Computed values

Formula; Space group; System; Functional; Remark; Result; lab value
rhombohedral InSe (indium monoselenide); R3m; -; HSE06@PBE; -; calculated smallest direct gap 0.888 eV; smallest direct gap = 1.35 eV (rhombohedral)
trigonal ordered In₀.₅Ga₀.₅As; P3m1; -; r²SCAN; doubtful: the gap is so narrow that the bands may be crossed or inverted; calculated band gap 0.05 eV; In0.5Ga0.5As (alloy, F-43m): band gap = 0.72 eV (polycrystal, 300 K, direct, n = 5e16 to 2.5e18 cm-3, photoconductivity)
monoclinic Al3 B5 N8; Cm; neutral vacancy on the B sublattice (site 4 of 5), 32-atom cell, from the pure elements; r²SCAN; doubtful; formation energy 7.26 eV; -
rhombohedral Cd1 Sn1 Te2(112̄0) surface; R3̄m; 8.6 Å film; LDA; -; "mean distance to the nearest neighbour 2.835 Å; distance between the film's outermost nuclei 7.031 Å; shortest distance between two atoms 2.804 Å"; -
monoclinic ordered Na₀.₅Li₀.₅Nb₂O₅; C2/m; -; GGA-PBE; -; density of states within about 0.4 eV of the Fermi level 0.192 states/eV per atom; -
rhombohedral ordered In₀.₆Al₀.₄P₀.₂As₀.₈(112̄0) surface; R3m; 4.2 Å film; GGA-PBEsol; -; calculated smallest direct gap 1.935 eV; -
8H-SiC; P63mc; B substituting for C (site 3 of 4), 12.5% B; GGA-PBE; -; "lattice constant a 3.108 Å; lattice constant c 20.68 Å; mean distance from the doped site to its 4 nearest neighbours 2.015 Å; change in volume per atom 2.514 %"; -
cubic ordered PbTe₀.₇₅S₀.₂₅; Pm3̄m; -; PET-OMat-S (machine-learned potential); doubtful: the cell and its end members may not have kept one structure; energy of mixing from PbS and PbTe in the Fm-3m structure 50.20 meV/atom; -
orthorhombic Al1 As1 Co1 Ni1(010) surface; Pmc2₁; 17.1 Å film; MACE-MPA-0 (machine-learned potential); -; surface energy 1.77 J/m²; -
Mo1 S1 Se1; -; Cl replacing Se in a sheet, 14.3% Cl; HSEsol; -; "calculated gap between filled and empty levels 0.000 eV; net spin moment of the cell 0.994 μB; largest spin moment on one atom 0.339 μB"; -
TaRu2Al; P4/mmm; -; GGA-PBE; -; "density of states within about 0.2 eV of the Fermi level 0.227 states/eV per atom; mean Fermi velocity 4.868 10⁵ m/s"; -
tetragonal Cu₂O (cuprous oxide); P4₂/nnm; F replacing O, under +0.8% of biaxial strain in the (001) plane, 1 in 8; GGA-PBEsol; -; substitution energy 1.46 eV; -